DFT results

tetragonal ordered InSb0.5As0.5 in P-4m2, (100) slab, 20.4 Å slab; DFT (PBE); E_vac − E_CBM: 4.4 eV